Relaxed structures from a DFT study of C on O's site next to F on O's site in Al2O3 (R-3c)

They can include metastable forms and reference structures, such as a clean host or a free molecule. Learned potentials proposed many of the starting structures, and made any amorphous part.

A periodic cell (Al76CFO112, charge +1, net moment 2 μB), relaxed in DD-r2SCAN (32.2% exact exchange):
190
Lattice="4.7188 10.8976 -4.2966 7.0782 -9.5354 -4.2966 -11.797 -1.3622 -4.2966" pbc="T T T"
O -0.723 -1.477 -11.819
O 1.637 0.109 -11.815
O -0.916 1.365 -11.803
Al -0.001 -0.006 -10.986
Al 0.003 -2.728 -10.507
Al -2.353 1.367 -10.499
Al 2.358 1.361 -10.51
O -1.641 -5.329 -9.656
O -3.808 -4.083 -9.659
O 0.914 -4.089 -9.67
O -1.636 -2.834 -9.668
O 3.086 -2.84 -9.67
O -3.995 -1.252 -9.671
O 0.721 -1.257 -9.679
O 5.443 -1.255 -9.668
O -1.446 -0.002 -9.668
O 3.274 0.001 -9.666
O 5.442 1.248 -9.676
O -3.991 1.251 -9.669
O 0.727 1.251 -9.661
O -1.635 2.834 -9.654
O 3.084 2.833 -9.67
O -3.802 4.086 -9.662
O 0.919 4.084 -9.653
O -1.636 5.34 -9.65
Al 2.358 -1.375 -8.851
Al 4.723 2.726 -8.878
Al -4.742 -5.422 -8.797
Al 0.003 -5.448 -8.829
Al -2.361 -1.366 -8.831
Al 7.082 -1.363 -8.835
Al -4.706 2.724 -8.827
Al 0.001 2.722 -8.828
Al -2.358 6.813 -8.826
Al 2.356 -4.092 -8.357
Al -4.707 0.01 -8.353
Al -0.018 -0.011 -8.374
Al 4.727 -0.007 -8.366
Al 9.442 -0.004 -8.362
Al 2.371 4.093 -8.361
Al -4.726 -8.159 -8.309
Al -2.363 -4.083 -8.342
Al -2.349 4.088 -8.344
Al -4.721 8.171 -8.35
O 1.625 -0.149 -7.551
O -0.917 -9.536 -7.525
O -3.082 -8.282 -7.507
O -5.453 -6.692 -7.485
O -0.728 -6.702 -7.523
O 1.442 -5.452 -7.524
O -3.277 -5.437 -7.498
O -5.451 -4.189 -7.51
O -0.724 -4.197 -7.518
O 3.985 -4.188 -7.515
O -3.083 -2.61 -7.518
O 1.635 -2.623 -7.523
O 6.352 -2.611 -7.518
O -5.622 -1.362 -7.529
O -0.916 -1.365 -7.523
O 3.802 -1.359 -7.519
O 8.524 -1.362 -7.52
O -3.076 -0.106 -7.52
O 6.359 -0.111 -7.524
O -5.446 1.475 -7.524
O -0.706 1.471 -7.515
O 3.999 1.482 -7.518
O 8.726 1.469 -7.522
O -3.267 2.724 -7.515
O 1.482 2.721 -7.502
O 6.197 2.711 -7.549
O -5.437 3.974 -7.52
O -0.703 3.97 -7.506
O 4.021 3.975 -7.527
O 8.714 3.976 -7.513
O -7.803 5.553 -7.52
O -3.076 5.557 -7.512
O 1.644 5.556 -7.514
O -5.632 6.805 -7.52
O -0.911 6.813 -7.514
O -3.083 8.062 -7.521
Al 2.333 1.287 -6.791
Al -7.085 -6.809 -6.669
Al -2.36 -6.806 -6.68
Al 2.355 -6.815 -6.693
Al -4.717 -2.723 -6.68
Al -0.004 -2.726 -6.686
Al 4.718 -2.72 -6.681
Al 9.441 -2.705 -6.67
Al 7.111 1.342 -6.689
Al -7.094 1.366 -6.693
Al -2.352 1.365 -6.681
Al -4.714 5.447 -6.681
Al 0.007 5.454 -6.683
Al 4.727 5.464 -6.695
Al -2.36 9.534 -6.692
Al 4.845 2.742 -6.302
Al 2.363 -9.537 -6.215
Al -4.721 -5.45 -6.186
Al 0.001 -5.444 -6.211
Al 4.691 -5.426 -6.2
Al -7.077 -1.367 -6.212
Al -2.361 -1.36 -6.209
Al 2.357 -1.389 -6.223
Al 7.081 -1.367 -6.21
Al -4.721 2.72 -6.205
Al 0.016 2.719 -6.197
Al -2.354 6.807 -6.206
Al 2.358 6.828 -6.221
Al 7.083 6.804 -6.204
Al -9.494 2.758 -6.113
F 3.188 2.72 -5.461
O 3.083 -8.061 -5.378
O 0.916 -6.81 -5.382
O -1.632 -5.56 -5.367
O 3.071 -5.552 -5.37
O -8.714 -3.979 -5.368
O -3.997 -3.974 -5.364
O 0.721 -3.974 -5.372
O 5.427 -3.965 -5.358
O -6.167 -2.723 -5.373
O -1.445 -2.721 -5.374
O 3.268 -2.717 -5.365
O -8.72 -1.468 -5.383
O -3.998 -1.47 -5.374
O 0.728 -1.468 -5.378
O 5.445 -1.471 -5.376
O -6.366 0.113 -5.383
O -1.634 0.114 -5.375
O 3.111 0.145 -5.41
O 0.971 1.338 -5.414
O -8.542 1.367 -5.377
O -3.803 1.363 -5.372
O 5.639 1.376 -5.392
O -6.369 2.615 -5.383
O -1.621 2.612 -5.362
O -3.996 4.193 -5.37
O 0.757 4.183 -5.352
O 5.452 4.194 -5.382
O -1.435 5.44 -5.367
O 3.285 5.464 -5.385
O 0.729 6.692 -5.366
O 5.445 6.698 -5.37
O 3.084 8.284 -5.373
O 0.914 9.533 -5.374
O 5.603 -6.795 -5.348
O 7.762 -5.531 -5.293
Al 4.713 -8.178 -4.528
Al -2.358 -4.083 -4.54
Al 2.352 -4.083 -4.529
Al -9.449 -0.003 -4.535
Al -4.724 0.001 -4.542
Al -0.015 -0.007 -4.539
Al 4.766 -0.003 -4.546
Al -2.364 4.082 -4.53
Al 2.371 4.208 -4.505
Al 4.719 8.175 -4.535
Al 2.374 -6.803 -4.074
Al -4.719 -2.722 -4.059
Al -0.001 -2.722 -4.061
Al 4.708 -2.723 -4.053
Al 2.382 1.183 -4.064
Al -7.082 1.361 -4.063
Al -2.363 1.363 -4.056
Al 4.744 5.462 -4.062
Al -0.023 5.451 -4.047
O 4.023 1.243 -3.267
O 3.788 4.087 -3.253
O 1.64 -5.344 -3.225
O -0.913 -4.083 -3.227
O 3.801 -4.085 -3.216
O -3.083 -2.834 -3.223
O 1.632 -2.846 -3.219
O -5.444 -1.251 -3.228
O -0.732 -1.254 -3.228
O 3.989 -1.245 -3.232
O 1.431 -0.066 -3.226
O -3.276 0 -3.226
O -0.725 1.249 -3.217
O -5.446 1.251 -3.231
C 1.633 2.737 -3.234
O -3.086 2.837 -3.222
O -0.941 4.107 -3.201
O 1.623 5.348 -3.203
Al -2.363 -1.358 -2.39
Al 2.36 -1.393 -2.368
Al -0.089 2.751 -2.302
Al -0.006 -0.003 -1.905
O 0.913 -1.366 -1.069
O -1.64 -0.109 -1.074
O 0.699 1.47 -1.049

A periodic cell (Al76CFO112, net moment 1 μB), relaxed in DD-r2SCAN (32.2% exact exchange):
190
Lattice="4.7188 10.8976 -4.2966 7.0782 -9.5354 -4.2966 -11.797 -1.3622 -4.2966" pbc="T T T"
O -0.722 -1.47 -11.817
O 1.639 0.112 -11.812
O -0.924 1.367 -11.8
Al 0.001 0.005 -10.979
Al 0.013 -2.721 -10.504
Al -2.356 1.363 -10.501
Al 2.358 1.362 -10.511
O -1.636 -5.354 -9.688
O 0.915 -4.09 -9.672
O -1.629 -2.839 -9.672
O 3.083 -2.833 -9.668
O -3.99 -1.253 -9.668
O 0.725 -1.252 -9.67
O 5.445 -1.253 -9.667
O -1.444 -0.003 -9.668
O 3.277 -0.001 -9.677
O -3.99 1.251 -9.665
O 0.722 1.253 -9.669
O 5.446 1.25 -9.68
O -1.643 2.835 -9.657
O 3.082 2.836 -9.676
O -3.806 4.093 -9.667
O 0.912 4.088 -9.66
O -1.643 5.344 -9.65
O -3.807 -4.077 -9.649
Al -0.002 -5.452 -8.837
Al -4.755 -5.411 -8.785
Al -2.355 -1.363 -8.831
Al 2.363 -1.359 -8.834
Al 7.082 -1.365 -8.828
Al -4.703 2.719 -8.833
Al -0.002 2.723 -8.829
Al 4.72 2.719 -8.849
Al -2.362 6.814 -8.824
Al -2.366 -4.086 -8.353
Al 2.359 -4.087 -8.354
Al -4.713 -0.004 -8.358
Al 0.003 -0.001 -8.356
Al 4.725 -0.006 -8.364
Al 9.434 0.006 -8.358
Al 2.361 4.084 -8.36
Al -4.715 8.184 -8.357
Al -4.739 -8.158 -8.331
Al -2.356 4.09 -8.348
O -0.917 -9.532 -7.525
O -3.083 -8.277 -7.515
O -5.463 -6.691 -7.476
O -0.728 -6.695 -7.519
O 1.442 -5.451 -7.525
O -3.277 -5.432 -7.496
O -5.456 -4.187 -7.506
O -0.725 -4.199 -7.529
O 3.988 -4.192 -7.515
O -3.08 -2.613 -7.516
O 1.635 -2.616 -7.524
O 6.357 -2.611 -7.512
O -5.622 -1.367 -7.519
O -0.913 -1.365 -7.523
O 3.807 -1.364 -7.523
O 8.527 -1.346 -7.514
O -3.081 -0.112 -7.52
O 1.646 -0.113 -7.533
O 6.358 -0.111 -7.522
O -5.442 1.47 -7.515
O -0.729 1.471 -7.527
O 4.01 1.467 -7.548
O 8.715 1.474 -7.519
O -3.273 2.723 -7.516
O 1.445 2.725 -7.53
O 6.174 2.723 -7.526
F -7.74 2.78 -7.535
O -5.422 3.992 -7.532
O -0.725 3.975 -7.516
O 4.011 3.981 -7.546
O 8.709 3.978 -7.514
O -7.778 5.559 -7.527
O -3.079 5.563 -7.514
O 1.644 5.552 -7.506
O -5.626 6.817 -7.521
O -0.913 6.811 -7.513
O -3.08 8.065 -7.521
Al -7.09 -6.811 -6.67
Al -2.367 -6.805 -6.679
Al 2.361 -6.81 -6.686
Al -4.714 -2.723 -6.676
Al -0.001 -2.727 -6.687
Al 4.716 -2.722 -6.682
Al 9.451 -2.698 -6.687
Al -2.358 1.356 -6.681
Al 2.375 1.368 -6.703
Al 7.085 1.357 -6.685
Al -0.005 5.448 -6.677
Al 4.727 5.441 -6.721
Al -4.708 5.458 -6.677
Al -2.36 9.537 -6.687
Al -7.042 1.294 -6.621
Al 2.362 -9.539 -6.208
Al -4.728 -5.451 -6.185
Al -0.002 -5.45 -6.211
Al 4.72 -5.443 -6.202
Al -7.081 -1.384 -6.213
Al -2.358 -1.366 -6.208
Al 2.355 -1.359 -6.213
Al 7.079 -1.363 -6.205
Al -4.709 2.728 -6.207
Al -0.003 2.708 -6.21
Al 4.749 2.725 -6.238
Al -2.355 6.811 -6.201
Al 2.362 6.803 -6.198
Al 7.091 6.821 -6.221
Al -9.611 2.763 -6.133
O 3.133 2.625 -5.455
O 3.082 -8.065 -5.373
O 0.916 -6.813 -5.38
O 5.612 -6.814 -5.363
O -1.637 -5.558 -5.37
O 3.08 -5.558 -5.374
O -8.714 -3.97 -5.373
O -4 -3.977 -5.36
O 0.719 -3.981 -5.375
O 5.424 -3.963 -5.357
O -6.165 -2.727 -5.367
O -1.448 -2.732 -5.373
O 3.265 -2.717 -5.371
O -8.719 -1.463 -5.378
O -3.995 -1.476 -5.369
O 0.716 -1.48 -5.38
O 5.441 -1.468 -5.37
O -6.356 0.092 -5.36
O -1.642 0.104 -5.375
O 3.094 0.109 -5.38
O 0.911 1.329 -5.423
O -8.512 1.394 -5.379
O -3.809 1.357 -5.371
O 5.647 1.364 -5.38
O -6.349 2.608 -5.376
O -1.637 2.609 -5.367
O -3.992 4.198 -5.37
O 0.707 4.196 -5.381
O 5.465 4.214 -5.385
O -1.445 5.451 -5.364
O 0.726 6.699 -5.37
O 5.45 6.732 -5.393
O 3.083 8.276 -5.366
O 0.913 9.531 -5.372
O 7.724 -5.516 -5.256
O 3.299 5.428 -5.346
Al 2.334 4.044 -4.603
Al 4.716 -8.177 -4.532
Al -2.361 -4.088 -4.53
Al 2.356 -4.086 -4.543
Al -9.45 0.014 -4.549
Al -4.715 -0.007 -4.528
Al -0.003 -0.003 -4.537
Al 4.73 0.008 -4.54
Al -2.354 4.087 -4.526
Al 4.719 8.207 -4.535
Al 2.365 -6.812 -4.067
Al -4.718 -2.728 -4.053
Al -0.002 -2.725 -4.063
Al 4.704 -2.716 -4.059
Al 2.355 1.33 -4.087
Al -2.367 1.356 -4.058
Al 4.806 5.544 -4.138
Al -7.083 1.367 -4.036
Al 0.011 5.447 -4.038
O 1.642 -5.339 -3.233
O -0.914 -4.093 -3.219
O 3.801 -4.083 -3.22
O -3.082 -2.842 -3.219
O 1.636 -2.841 -3.228
O -5.442 -1.256 -3.223
O -0.733 -1.271 -3.223
O 3.993 -1.249 -3.222
O -3.282 -0.007 -3.223
O 1.432 -0.048 -3.241
O -0.758 1.215 -3.214
O 4.032 1.249 -3.233
O -5.443 1.252 -3.224
O -3.087 2.833 -3.225
C 1.695 2.853 -3.19
O -0.931 4.099 -3.206
O 1.66 5.413 -3.226
Al -2.361 -1.368 -2.387
Al 2.351 -1.365 -2.392
Al -0.024 2.69 -2.371
Al -0.003 -0.001 -1.916
O 0.915 -1.357 -1.074
O -1.641 -0.12 -1.069
O 0.689 1.454 -1.025

A periodic cell (Al76CFO112, charge +2, net moment 1 μB), relaxed in r2SCAN:
190
Lattice="4.7594 10.9914 -4.332 7.1392 -9.6175 -4.332 -11.8986 -1.3739 -4.332" pbc="T T T"
O -0.725 -1.49 -11.924
O 1.657 0.105 -11.879
O -0.911 1.385 -11.903
Al -0.013 0.001 -11.08
Al -0.02 -2.764 -10.612
Al -2.36 1.385 -10.581
Al 2.381 1.37 -10.569
O -3.851 -4.112 -9.768
O -1.665 -2.857 -9.761
O 0.672 -1.268 -9.762
O -4.085 -1.233 -9.754
O -4.066 1.229 -9.753
O 0.92 4.117 -9.753
O -1.652 -5.378 -9.747
O 0.933 -4.104 -9.74
O 3.136 -2.82 -9.692
O 5.486 -1.263 -9.707
O -1.472 0.004 -9.744
O 3.318 -0.035 -9.664
O 0.733 1.247 -9.726
O 5.489 1.268 -9.746
O -1.651 2.857 -9.737
O 3.109 2.854 -9.741
O -3.84 4.109 -9.733
O -1.655 5.389 -9.748
Al 2.259 -1.374 -8.992
Al 7.175 -1.4 -8.962
Al -4.753 -5.487 -8.905
Al 0.004 -5.492 -8.909
Al -2.373 -1.38 -8.913
Al -4.769 2.742 -8.904
Al 0.003 2.748 -8.901
Al 4.758 2.763 -8.937
Al -2.383 6.867 -8.898
Al 9.547 -0.01 -8.457
Al -4.753 -8.234 -8.413
Al -2.375 -4.114 -8.427
Al 2.389 -4.125 -8.424
Al -4.685 -0.007 -8.353
Al -0.01 0.013 -8.408
Al 4.829 0.055 -8.415
Al -2.387 4.119 -8.409
Al 2.369 4.125 -8.437
Al -4.76 8.242 -8.404
O -5.533 -4.185 -7.651
O 6.479 -2.681 -7.657
O -0.924 -9.626 -7.552
O -3.108 -8.355 -7.57
O -0.729 -6.751 -7.582
O -5.494 -6.743 -7.575
O -3.317 -5.477 -7.587
O 1.463 -5.489 -7.582
O 4.037 -4.261 -7.592
O -0.714 -4.216 -7.593
O -3.118 -2.623 -7.601
O 1.751 -2.594 -7.57
O -5.717 -1.355 -7.624
O -0.902 -1.377 -7.584
O 8.62 -1.376 -7.604
O -3.075 -0.115 -7.572
O 1.72 -0.15 -7.584
O 6.487 -0.047 -7.622
O -5.498 1.457 -7.597
O -0.724 1.485 -7.574
O 8.847 1.483 -7.598
O -3.308 2.732 -7.582
O 1.462 2.745 -7.583
O 6.214 2.738 -7.556
O -5.492 3.996 -7.579
O -0.729 4.009 -7.585
O 4.03 4.037 -7.606
O 8.788 3.996 -7.565
O -7.863 5.602 -7.584
O -3.113 5.609 -7.568
O 1.651 5.607 -7.606
O -5.675 6.867 -7.566
O -0.926 6.877 -7.584
O -3.109 8.133 -7.56
O 4.047 1.496 -7.546
O 4.245 -1.244 -7.067
Al 4.918 -2.951 -6.772
Al 9.526 -2.764 -6.751
Al -4.776 -2.741 -6.76
Al 7.248 1.4 -6.815
Al 0.005 5.5 -6.765
Al -7.138 -6.885 -6.72
Al -2.383 -6.862 -6.749
Al 2.368 -6.874 -6.741
Al 0.019 -2.74 -6.737
Al -7.144 1.384 -6.723
Al -2.368 1.38 -6.722
Al 2.367 1.377 -6.722
Al -4.765 5.483 -6.746
Al 4.76 5.529 -6.744
Al -2.37 9.61 -6.736
Al 2.391 -9.618 -6.265
Al 4.747 -5.562 -6.252
Al -4.765 -5.504 -6.252
Al -0.004 -5.49 -6.265
Al 7.196 -1.379 -6.343
Al -4.756 2.748 -6.251
Al -0.005 2.757 -6.257
Al 4.689 2.85 -6.328
Al -2.372 6.868 -6.25
Al 2.39 6.867 -6.283
Al -7.157 -1.371 -6.19
Al -2.374 -1.38 -6.25
Al 2.394 -1.38 -6.174
Al -9.521 2.747 -6.249
Al 7.141 6.862 -6.236
C 5.224 -1.195 -5.814
O 0.749 6.747 -5.457
O 3.108 -8.141 -5.402
O 0.924 -6.868 -5.417
O 5.684 -6.878 -5.404
O -1.656 -5.605 -5.433
O 3.108 -5.619 -5.408
O 7.866 -5.601 -5.408
O -8.795 -4.013 -5.399
O -4.046 -4.006 -5.443
O 0.731 -4.006 -5.428
O 5.491 -4.039 -5.41
O 3.301 -2.781 -5.361
O -6.224 -2.746 -5.419
O -1.457 -2.75 -5.426
O -8.801 -1.485 -5.388
O -4.045 -1.48 -5.437
O 0.728 -1.486 -5.408
O -6.415 0.112 -5.406
O -1.655 0.109 -5.411
O -8.598 1.375 -5.399
O -3.842 1.374 -5.418
O 0.89 1.39 -5.411
F 5.561 1.476 -5.375
O -6.407 2.636 -5.416
O -1.655 2.635 -5.418
O 3.104 2.656 -5.419
O -4.029 4.244 -5.418
O 0.74 4.231 -5.424
O 5.483 4.229 -5.421
O -1.452 5.486 -5.428
O 3.309 5.498 -5.427
O 5.492 6.754 -5.41
O 3.117 8.349 -5.432
O 0.934 9.611 -5.435
O 3.005 0.163 -5.345
Al 4.774 -8.251 -4.575
Al 2.35 -4.152 -4.557
Al -2.387 -4.121 -4.596
Al -9.528 0.005 -4.556
Al -4.758 0.003 -4.573
Al -0.014 0.002 -4.565
Al -2.371 4.112 -4.587
Al 2.391 4.133 -4.573
Al 4.763 8.24 -4.583
Al 4.601 0.02 -4.44
Al 2.386 -6.875 -4.087
Al -4.76 -2.746 -4.102
Al -0.006 -2.743 -4.088
Al -7.145 1.374 -4.076
Al -2.381 1.369 -4.084
Al 2.314 1.4 -4.069
Al 0.034 5.455 -4.133
Al 4.758 5.491 -4.091
Al 4.673 -2.806 -4.038
O -0.923 -4.118 -3.262
O -3.108 -2.859 -3.275
O -0.732 -1.261 -3.255
O -3.306 -0.002 -3.255
O 1.665 5.378 -3.261
O 1.644 -5.395 -3.249
O 3.817 -4.159 -3.219
O 1.64 -2.868 -3.235
O -5.489 -1.268 -3.246
O 4.005 -1.277 -3.213
O 1.438 0.004 -3.225
O -5.492 1.259 -3.244
O -0.736 1.268 -3.241
O 3.992 1.277 -3.223
O -3.115 2.849 -3.245
O 1.64 2.873 -3.239
O -0.924 4.117 -3.25
O 3.84 4.119 -3.246
Al -2.378 -1.378 -2.43
Al 2.344 -1.38 -2.378
Al -0.002 2.749 -2.398
Al -0.004 0.007 -1.918
O 0.919 -1.372 -1.071
O -1.647 -0.113 -1.09
O 0.728 1.488 -1.07

A periodic cell (Al76CFO112, charge +1, net moment 2 μB), relaxed in r2SCAN:
190
Lattice="4.7594 10.9914 -4.332 7.1392 -9.6175 -4.332 -11.8986 -1.3739 -4.332" pbc="T T T"
O -0.729 -1.49 -11.917
O 1.651 0.11 -11.912
O -0.923 1.377 -11.902
Al -0.001 -0.006 -11.078
Al 0.003 -2.752 -10.591
Al -2.373 1.379 -10.584
Al 2.379 1.372 -10.594
O -4.029 -1.263 -9.751
O 0.727 -1.267 -9.758
O 5.489 1.259 -9.755
O -1.656 -5.377 -9.736
O -3.841 -4.118 -9.738
O 0.921 -4.125 -9.749
O -1.65 -2.859 -9.748
O 3.112 -2.864 -9.75
O 5.49 -1.265 -9.747
O -1.458 -0.002 -9.748
O 3.303 0.001 -9.746
O -4.025 1.261 -9.749
O 0.733 1.261 -9.741
O -1.649 2.859 -9.734
O 3.11 2.858 -9.75
O -3.835 4.121 -9.742
O 0.927 4.119 -9.732
O -1.65 5.386 -9.729
Al 4.763 2.749 -8.954
Al -4.783 -5.468 -8.871
Al 0.002 -5.495 -8.904
Al -2.381 -1.378 -8.906
Al 2.378 -1.387 -8.926
Al 7.143 -1.375 -8.91
Al -4.746 2.747 -8.901
Al 0.001 2.745 -8.903
Al -2.379 6.871 -8.901
Al -4.766 -8.228 -8.376
Al -2.384 -4.119 -8.408
Al 2.376 -4.127 -8.424
Al -4.747 0.01 -8.42
Al -0.018 -0.011 -8.441
Al 4.768 -0.007 -8.432
Al 9.523 -0.004 -8.429
Al -2.37 4.123 -8.41
Al 2.392 4.127 -8.427
Al -4.761 8.241 -8.416
O -0.925 -9.618 -7.587
O -3.109 -8.354 -7.569
O -0.734 -6.76 -7.585
O -3.306 -5.484 -7.559
O 1.454 -5.499 -7.586
O -5.498 -4.226 -7.572
O -0.73 -4.234 -7.58
O 4.019 -4.225 -7.577
O -3.11 -2.633 -7.58
O 1.649 -2.645 -7.585
O 6.406 -2.633 -7.579
O -5.671 -1.374 -7.591
O -0.924 -1.377 -7.585
O 3.834 -1.37 -7.58
O 8.598 -1.375 -7.582
O -3.103 -0.107 -7.583
O 1.639 -0.15 -7.612
O 6.414 -0.112 -7.586
O -5.492 1.488 -7.585
O -0.713 1.484 -7.577
O 4.034 1.494 -7.579
O 8.802 1.481 -7.585
O -3.296 2.748 -7.577
O 1.495 2.744 -7.563
O 6.251 2.734 -7.611
O -5.484 4.008 -7.583
O -0.709 4.005 -7.567
O 4.056 4.009 -7.59
O 8.79 4.011 -7.575
O -7.87 5.601 -7.582
O -3.103 5.605 -7.574
O 1.658 5.603 -7.576
O -5.68 6.864 -7.582
O -0.919 6.872 -7.576
O -3.11 8.131 -7.583
O -5.5 -6.749 -7.546
Al 2.376 -6.874 -6.75
Al 2.353 1.298 -6.848
Al 4.768 5.51 -6.752
Al -7.146 -6.867 -6.726
Al -2.381 -6.865 -6.737
Al -4.758 -2.746 -6.737
Al -0.004 -2.75 -6.744
Al 4.758 -2.744 -6.738
Al 9.523 -2.729 -6.725
Al -7.155 1.377 -6.75
Al -2.372 1.377 -6.739
Al 7.173 1.353 -6.746
Al -4.755 5.494 -6.738
Al 0.006 5.502 -6.741
Al -2.38 9.616 -6.749
Al 4.889 2.766 -6.354
Al 2.384 -9.619 -6.264
Al 0.001 -5.491 -6.26
Al -7.138 -1.379 -6.261
Al -2.382 -1.372 -6.259
Al 2.377 -1.4 -6.271
Al 7.141 -1.379 -6.259
Al -4.762 2.744 -6.254
Al -2.375 6.866 -6.255
Al 2.379 6.885 -6.269
Al 7.144 6.862 -6.254
Al -4.762 -5.497 -6.235
Al 4.733 -5.474 -6.249
Al 0.015 2.743 -6.246
Al -9.578 2.778 -6.164
O 3.134 0.149 -5.451
O 0.977 1.351 -5.457
F 3.218 2.744 -5.507
O 3.111 -8.13 -5.422
O 0.925 -6.869 -5.427
O 5.654 -6.855 -5.395
O -1.646 -5.608 -5.411
O 3.098 -5.6 -5.414
O -8.789 -4.014 -5.413
O -4.032 -4.008 -5.408
O 0.727 -4.008 -5.416
O 5.474 -3.999 -5.402
O -6.219 -2.747 -5.417
O -1.458 -2.745 -5.418
O 3.296 -2.74 -5.409
O -8.795 -1.482 -5.427
O -4.032 -1.483 -5.418
O 0.734 -1.481 -5.422
O 5.491 -1.483 -5.421
O -6.421 0.114 -5.426
O -1.648 0.115 -5.42
O -8.615 1.378 -5.421
O -3.836 1.375 -5.416
O 5.688 1.388 -5.436
O -6.423 2.637 -5.426
O -1.635 2.635 -5.407
O -4.031 4.229 -5.414
O 0.762 4.22 -5.396
O 5.5 4.23 -5.428
O -1.448 5.487 -5.411
O 3.313 5.508 -5.428
O 0.735 6.75 -5.411
O 5.492 6.756 -5.415
O 3.11 8.355 -5.417
O 0.922 9.616 -5.419
O 7.828 -5.578 -5.335
Al 4.755 -8.248 -4.568
Al -2.378 -4.118 -4.579
Al 2.372 -4.118 -4.569
Al -9.529 -0.004 -4.574
Al -4.765 0.001 -4.581
Al -0.015 -0.007 -4.579
Al 4.804 -0.001 -4.585
Al -2.385 4.118 -4.569
Al 4.759 8.245 -4.574
Al 2.389 4.24 -4.538
Al 2.395 -6.862 -4.105
Al -4.76 -2.746 -4.09
Al -0.001 -2.746 -4.093
Al 4.749 -2.746 -4.084
Al 2.399 1.201 -4.09
Al -7.142 1.373 -4.094
Al -2.384 1.375 -4.088
Al -0.024 5.499 -4.079
Al 4.784 5.51 -4.095
O 1.654 -5.39 -3.252
O -0.921 -4.119 -3.253
O -5.49 -1.262 -3.254
O -0.738 -1.265 -3.254
O 4.023 -1.256 -3.258
O 1.443 -0.065 -3.252
O -3.304 0 -3.253
O -5.492 1.261 -3.257
O 4.057 1.254 -3.292
C 1.648 2.77 -3.261
O 3.825 4.123 -3.277
O 3.833 -4.12 -3.242
O -3.109 -2.859 -3.25
O 1.646 -2.87 -3.245
O -0.732 1.259 -3.244
O -3.113 2.862 -3.249
O -0.95 4.143 -3.228
O 1.635 5.397 -3.231
Al -2.383 -1.371 -2.412
Al 2.381 -1.405 -2.389
Al -0.084 2.775 -2.329
Al -0.006 -0.004 -1.92
O 0.921 -1.378 -1.078
O -1.653 -0.111 -1.083
O 0.708 1.482 -1.059
